Simulation summary

Calculations on C7H6O2S5 [P21] with r2SCAN+rVV10 shifted to the HSE06 gap yield a lowest photon energy with direct absorption coefficient α_dir ≥ 1 μm⁻¹ of 3.02 eV, a computed absorption onset energy minus bandgap of 0.18 eV, a lowest photon energy with direct absorption coefficient α_dir ≥ 10 μm⁻¹ of 3.03 eV, a coefficient of direct absorption for 589 nm light of 0.00 per μm and an ideal solar cell efficiency for a 0.5 μm thick absorber with direct absorption only of 3.0 %. With r²SCAN, we obtain for Na3LiTi2F12 [P-421c] a volume of 13 Å³ per atom. Calculations on C14H18Cl2N2 [C2] with r2SCAN+rVV10 shifted to the HSE06 gap yield a lowest photon energy with direct absorption coefficient α_dir ≥ 1 μm⁻¹ of 5.03 eV, a computed absorption onset energy minus bandgap of 0.23 eV, a lowest photon energy with direct absorption coefficient α_dir ≥ 10 μm⁻¹ of 5.05 eV, a coefficient of direct absorption for 589 nm light of 0.00 per μm and an ideal solar cell efficiency for a 0.5 μm thick absorber with direct absorption only of 0.0 %. With r²SCAN, we obtain for La2NiN3 [Immm] an unscreened Drude plasma energy of 2.07 eV, a lowest of the three principal unscreened plasma energies of 0.98 eV, a position of the lowest plasmon resonance of 11.94 eV, a solar absorptance α_s (opaque) of 68 %, a daylight transmission at 10 nm thickness of 47 % and a hyperbolic bandwidth of 0.39 eV. Calculations on Rb3BiNp2Te6 [C2/m] with r2SCAN+rVV10 shifted to the HSE06 gap yield a static index of refraction (electronic only) of 2.61, an electronic dielectric constant of 6.80, an index of refraction at 589 nm of 2.97, a birefringence Δn at long wavelengths of 0.281, an optical anisotropy Δn (589 nm) of 0.590 and a lowest photon energy with direct absorption coefficient α_dir ≥ 1 μm⁻¹ of 2.36 eV. Calculations on Ba5Eu [Cmmm] with r²SCAN yield a europium electric field gradient (V_zz) of 2.41 ×10²¹ V/m², an electric field gradient asymmetry η at the europium nucleus of 0.31, a modulus of the europium nuclear quadrupole coupling e²Qq/h of 52.7 MHz and a frequency of the uppermost Eu NQR line of 15.5 MHz. With r²SCAN, we obtain for MnPt9Sn2 [P4/mmm] a shortest Mn–Pt bond length of 2.76 Å, a shortest Pt–Pt distance of 2.76 Å and a shortest Pt–Sn bond length of 2.82 Å. Calculations on Ba8Bi4O17 [I4mm] with r²SCAN yield a shortest Bi–O bond length of 2.03 Å and a shortest Ba–O bond length of 2.44 Å. With r²SCAN, we obtain for SrLaNi8B2 [P6/mmm] an average Bader charge of Sr of 1.25 e, an average Bader charge of La of 1.42 e, an average Bader charge of Ni of -0.25 e and an average Bader charge of B of -0.33 e. Calculations on La5Cu4Zn [P4/mmm] with r²SCAN yield a zinc 3d occupation number per atom of 9.9 and a barycentre of the filled part of the Zn 3d band referenced to the Fermi energy of -7.22 eV. With r²SCAN, we obtain for Sr2In3Sn2 [C2/m] an average Bader charge of Sr of 1.34 e, an average Bader charge of In of -0.27 e and an average Bader charge of Sn of -0.94 e. Calculations on SrVSbO6 [P-31c] with r2SCAN shifted to the HSE06 gap yield an ordinary refractive index at 589 nm of 2.25 and an index of refraction along c at a wavelength of 589 nm of 2.09. With r²SCAN, we obtain for Hf2NbRu5B2 [P4/mbm] a color coordinate L* of 79, a CIE a* of 0.00, a CIELAB b* of 0.00 and a chroma in the CIE L*a*b* colour space of 0.00. With r²SCAN, we obtain for CoSc2IO8 [Cmmm] a cobalt 3d occupation number per atom of 6.8, a cobalt 3d band centre (filled states only, valence band top at zero) of -3.35 eV, a scandium 3d occupation number per atom of 1.2, a scandium 3d band centre (filled states only, valence band top at zero) of -3.10 eV, an iodine 5p occupation number per atom of 1.4 and an iodine 5p band centre (filled states only, valence band top at zero) of -6.86 eV. Calculations on CrPO4 [Pnma] with r2SCAN+U yield a formation energy relative to the convex hull of 13 meV atom⁻¹ and a ρ of 3.86 g/cm^3. With r2SCAN+rVV10, we obtain for C10H18CoN2O8 [P21/c] an electron band mass of 8.60 m_0. Calculations on Nb3AsTe3 [P63/m] with r²SCAN yield a Nb 4d partial density of states at the Fermi level per eV per Nb atom of 0.65, an As 4s partial density of states at the Fermi level per eV per As atom of 0.003, an As 4p partial density of states at the Fermi level per eV per As atom of 0.10, a Te 5s partial density of states at the Fermi level per eV per Te atom of 0.005 and a Te 5p partial density of states at the Fermi level per eV per Te atom of 0.11. With r2SCAN+rVV10 shifted to the HSE06 gap, we obtain for Fr2PCl7 [Fm-3m] a static index of refraction (electronic only) of 2.11, an electronic dielectric constant of 4.44, an index of refraction at 589 nm of 2.59, a lowest photon energy with direct absorption coefficient α_dir ≥ 1 μm⁻¹ of 2.33 eV, a computed absorption onset energy minus bandgap of 0.46 eV and a lowest photon energy with direct absorption coefficient α_dir ≥ 10 μm⁻¹ of 2.44 eV. With r2SCAN+rVV10, we obtain for La8AsP3S4 [R-3m] an average imaginary part of the interband relative permittivity (800–2500 nm) of 0.66. With r²SCAN, we obtain for Na2O2 [P-62m] an oxygen 2p occupation number per atom of 4.7 and an oxygen 2p band centre (filled states only, valence band top at zero) of -2.79 eV. Calculations on Pt7Ag5 [Pmm2] with r²SCAN yield a platinum 5d occupation number per atom of 9.0, a barycentre of the filled part of the Pt 5d band referenced to the Fermi energy of -2.92 eV, a silver 4d occupation number per atom of 9.8 and a barycentre of the filled part of the Ag 4d band referenced to the Fermi energy of -4.42 eV. With r2SCAN+rVV10 shifted to the HSE06 gap, we obtain for C6H6N9Na3O3 [P-62c] a lowest photon energy with direct absorption coefficient α_dir ≥ 1 μm⁻¹ of 5.10 eV, a computed absorption onset energy minus bandgap of 0.01 eV, a lowest photon energy with direct absorption coefficient α_dir ≥ 10 μm⁻¹ of 5.10 eV, a coefficient of direct absorption for 589 nm light of 0.00 per μm and an ideal solar cell efficiency for a 0.5 μm thick absorber with direct absorption only of 0.0 %. With r²SCAN, we obtain for CsRb2Tl3Br6 [C2/m] a bandgap (r2SCAN, SOC not included) of 3.52 eV. Calculations on AuIn5S8 [F-43m] with r²SCAN yield a sulfur 3p band centre (filled states only, valence band top at zero) of -2.96 eV.